Simulation summary

[TASK] Ga_Hf defect near the interface between amorphous HfO2 and the amorphous InGa3Zn2O8 beneath it, 1.5 Å into the amorphous HfO2 from interface 2, at a site bonded to 6 O (remark: one site in one model; shallow levels aren't counted; includes a wider rearrangement of the stack): thermodynamically stable charge state with EF at the valence band maximum of amorphous InGa3Zn2O8 = 1 e, equilibrium defect charge in the n-type limit, EF = EC of amorphous InGa3Zn2O8 = -1 e